Simulation summary

Task: estimate the rVV10 result for Ba2BiNbO6 (space group No. 25).
Answer: crystal density 6.206 g/cm³, mean NN distance 2.149 Å, a-axis lattice constant 4.129 Å, b-axis length 8.047 Å, lattice constant c 5.416 Å and ⟨dNN⟩ (Ba site, 6-fold coordination) 2.831 Å

Q: What does GGA-PBEsol give for a 2D sheet of SnZrS4?
A: The EA is 6.29 eV.

Q: What does WC give for CoWP (space group Pnma)?
A: The DOS within ~0.4 eV of EF is 0.626 states/eV per atom.

Task: estimate the PET-OMAD-S (machine-learned potential) result for Ca2InSb (space group No. 38).
Answer: V/N 29.2 A^3/atom

Task: estimate the GGA-PBE result for IrCo5 (space group Amm2).
Answer: V/N 11.6 A^3/atom

Q: What does rev-vdW-DF2 give for CdSn5O6 (space group No. 99)?
A: The V/N is 18.1 A^3/atom.

Task: estimate the LAK result for Al6SiGe (space group P-6m2).
Answer: calculated E_gap 0.00 eV

Q: What does GGA-PBEsol give for Ga6AlSb7 (space group No. 44) (at 6 GPa)?
A: The effective mass of electrons is 0.13 m_0.